HSE06 gives the lead zirconium titanium oxide Pb2ZrTiO6 [P4/mmm] a computed electronic band gap of 2.89 eV.
GGA-PBEsol gives MgLa4Ag2Zn intermetallic [R-3m] (uniaxially strained by +1% along [0001], zero transverse strain) a computed electronic band gap of 0.00 eV.